DFT results

Crystal; Symmetry; Theory; Energy of mixing from AlSb and InSb in the F-43m structure [meV/atom]
AlIn3Sb4; P-43m, no. 215; DFT (LDA); 4.782